Computed values

θ-alumina (C2/m), missing aluminum atom, charge 0, spin 3/2, on the Al site with 4 O at a mean 1.77 Å, about C2 symmetry, nucleus: Al with 6 O at 1.85 to 2.02 Å, 1.9 Å from the atom with the most spin, mean of 4 alike
functional: r2SCAN on HSE06 geometries
remark: the ground state is unsure
²⁷Al quadrupolar coupling constant: 3.22 MHz
net unpaired spin inside the atomic Voronoi polyhedron: -0.006 electrons